Computed values

* Ca3CeNp2N6 (C2/m): DFT-r2SCAN distance to the next valence band of its spin 0.03 eV